Computed values

gaseous PH2⁻, singlet, anion of: phosphorus dihydride | ωB97X-D3(BJ) | q_Hirshfeld(P) -0.80 e | Hirshfeld atomic charge of each H -0.10 e
gaseous PMe2(OtBu)⁺, doublet, cation of: (tert-butoxy)dimethylphosphine | ωB97X-D3(BJ) | q_Hirshfeld(P) 0.49 e | sum of Hirshfeld atomic charges within each CH3 ligand 0.16 e | t-butoxide ligand charge (Hirshfeld) 0.20 e | Hirshfeld spin population ρ_spin(P) 0.63 | Hirshfeld spin population of each methyl group bound to the central atom 0.09 | Hirshfeld ρ_spin(OtBu) 0.17
gaseous POI⁻, doublet, anion of: iodooxophosphorus | ωB97X-D3(BJ) | q_Hirshfeld(P) -0.08 e | q_Hirshfeld(O) -0.45 e | q_Hirshfeld(I) -0.47 e | Hirshfeld spin population ρ_spin(P) 0.71 | Hirshfeld spin population ρ_spin(O) 0.24 | Hirshfeld spin population ρ_spin(I) 0.06
gaseous PHCl2⁺, doublet, cation of: dichlorophosphine | ωB97X-D3(BJ) | q_Hirshfeld(P) 0.50 e | q_Hirshfeld(H) 0.11 e | Hirshfeld atomic charge of each Cl 0.20 e | Hirshfeld spin population ρ_spin(P) 0.60 | Hirshfeld spin population ρ_spin(H) 0.07 | Hirshfeld atomic spin population of each Cl 0.17
gaseous P(OMe)3⁺, doublet, cation of: trimethoxyphosphine | ωB97X-D3(BJ) | q_Hirshfeld(P) 0.59 e | Hirshfeld charge on each methoxy ligand 0.14 e | Hirshfeld spin population ρ_spin(P) 0.59 | sum of Hirshfeld atomic spin populations within each methoxy group 0.14
gaseous PH2(SMe)⁻, doublet, anion of: (methanethiolato)phosphine | ωB97X-D3(BJ) (remark: the ion is at best metastable) | q_Hirshfeld(P) -0.30 e | net Hirshfeld charge on each monatomic H ligand of the central P -0.05 e | Hirshfeld charge on the methanethiolato ligand -0.59 e | Hirshfeld spin population ρ_spin(P) 0.58 | unpaired spin population on each terminal H of the central P from Hirshfeld analysis 0.02 | Hirshfeld spin population on the methanethiolato ligand 0.37
gaseous PCl2(OtBu)⁺, doublet, cation of: (tert-butoxy)dichlorophosphine | ωB97X-D3(BJ) | q_Hirshfeld(P) 0.48 e | Hirshfeld q_min(Cl) 0.12 e | highest Hirshfeld charge on any Cl atom 0.14 e | t-butoxide ligand charge (Hirshfeld) 0.27 e | Hirshfeld spin population ρ_spin(P) 0.54 | lowest Hirshfeld spin population on a single Cl atom 0.14
gaseous PF3⁻, doublet, anion of: phosphorus trifluoride | ωB97X-D3(BJ) (remark: the ion is at best metastable) | q_Hirshfeld(P) -0.05 e | Hirshfeld q_min(F) -0.36 e | highest Hirshfeld charge on any F atom -0.23 e | Hirshfeld spin population ρ_spin(P) 0.80 | Hirshfeld atomic spin population of each F 0.07